DFT results

We ran DFT (PBEsol) on a manganese-for-copper substitution (Mn_Cu) (site 1 of 2) in AgCu6In [P-6m2, #187] (1-in-18 replacement) and found that its substitution energy is 0.65 eV.

When a (010) slab of InAlSe2 [Cc, #9] (13.0 Å thick film) is calculated with PET-OMAD-S (machine-learned potential), the surface energy per unit area is 0.26 J m-2.

We ran DFT (PBEsol) on a (100)-oriented slab of La3B2N4 (ca. 7 Å thick) and found that its a-axis length is 6.365 Å, its unit-cell parameter b is 10.91 Å, its mean nearest-neighbour distance is 1.774 Å and its thickness excluding van der Waals radii is 5.633 Å.

We ran DFT (r2SCAN) on CdHg6SeS6 [Imm2] and found that its ρ is 7.127 g/cm^3, its mean nearest-neighbour distance is 2.561 Å, its a-axis length is 4.216 Å, its unit-cell parameter b is 29.48 Å, its c lattice constant is 5.952 Å and its avg. distance from S to its 4 NNs is 2.568 Å.

When Ga4Se3STe2 [Cm] is calculated with hybrid DFT (HSE06), the theoretical bandgap is 2.62 eV.

When a magnesium-for-copper substitution (Mg_Cu) in stannite-type Cu2CdSnTe4 (1-in-8 replacement) is calculated with DFT (LDA), the substitution energy is -1.33 eV.

We ran rev-vdW-DF2 on Au2As2SeS [Pc, #7] (remark: doubtful: the cell and its end members may not have kept one structure) and found that its energy of mixing ΔE_mix (reference states: AuAsS and AuAsSe, both in space group Pca21) is 1.143 meV per atom.

We ran HSE12s on SrZrPI [R3m, #160] and found that its theoretical bandgap is 0.00 eV.

When Ca3Zn2Ga [P-3m1, #164] is calculated with WC, the DOS within ~0.4 eV of EF is 0.557 states/eV per atom.

When a mercury-for-indium substitution (Hg_In) in InGaZnO4 [R3m, #160] (1-in-4 replacement) is calculated with MACE-MPA-0 (machine-learned potential), the substitution energy is 4.09 eV.

We ran DFT (r2SCAN) on a (100) slab of Zr2RuGe2 [P4/mbm, #127] (16.1 Å thick film) and found that its DOS within ~0.2 eV of EF is 0.529 states/eV per atom.

When Zr4AlFe15Au4 [R3m] is calculated with DFT (LDA), the DOS within ~0.4 eV of EF is 0.943 states/eV per atom, the spin polarization around the Fermi energy is -37.88 % and the maximum local spin moment is 2.068 μB.

We ran hybrid DFT (HSE06) on Fe4PdNi7 [Cmmm] (remark: doubtful: it includes the strain energy of another functional's geometry) and found that its energy of mixing ΔE_mix (reference states: Fe5Ni7 and Pd5Ni7, both in space group Cmmm) is -14.23 meV per atom.

When Mn4Pt2CuAg [C222, #21] is calculated with DFT (r2SCAN) (remark: not the ground state), the Poisson's ratio (Voigt–Reuss–Hill average) is 0.347, the polycrystalline P-wave velocity is 4.210 km/s, the transverse elastic wave velocity in the polycrystal is 2.039 km/s and the Debye characteristic temperature from elastic data is 276.8 K.

We ran DFT (r2SCAN) on a gadolinium-for-tantalum substitution (Gd_Ta) in Ta2O5 [Cmmm, #65] (1-in-12 replacement) (remark: doubtful: it includes the strain energy of another functional's geometry) and found that its substitution energy is 4.32 eV.

When inverse Heusler Mn2CoAl is calculated with PBEsol+DMFT, the largest screened d-shell local moment in the paramagnetic phase is 2.376 μB and the largest instantaneous d-shell magnetic moment is 2.845 μB.

We ran DFT (PBEsol) on a (10-10) slab of Sc3RuGa2Al3 [P-62m, #189] (17.2 Å thick film) and found that its work function φ is 3.65 eV.

We ran hybrid DFT (HSE06) on a (001) slab of KNaZnO2 [C2/c, #15] (4.4 Å thick film) and found that its mean nearest-neighbour distance is 2.043 Å, its separation of the film's two opposite outermost atomic planes is 2.994 Å and its minimum distance between any two atoms is 1.789 Å.

When an indium-for-aluminum substitution (In_Al) in Ti3AlB4 [Pmmm, #47] (1-in-4 replacement) is calculated with DFT (LDA), the DOS within ~0.4 eV of EF is 0.451 states/eV per atom.

When SiC3N4 [Pm, #6] is calculated with DFT (r2SCAN), the mh* (harmonic average over directions) is 0.693 m_0 and the energy of mixing ΔE_mix (reference states: CN and SiN, both in space group Pnnm) is 230.6 meV per atom.

We ran PET-OMat-S (machine-learned potential) on a neutral arsenic antisite on the titanium site (As_Ti) in Ti4As3 [I-43d, #220] (28-atom host supercell, As-rich regime) and found that its formation enthalpy is 0.91 eV.

We ran r2SCAN+SOC on YZrN2 [R-3m] and found that its DOS within ~0.4 eV of EF is 0.218 states/eV per atom.

When a rhenium-for-hafnium substitution (Re_Hf) in CdI2-type HfS2 (1-in-9 replacement) is calculated with DFT (PBEsol), the net spin magnetisation per cell is 3 μB and the maximum local spin moment is 2.120 μB.

When a (110) slab of HfNbMn2 [P4/mmm, #123] (4.3 Å thick film) is calculated with MACE-MPA-0 (machine-learned potential), the surface energy per unit area is 1.90 J m-2.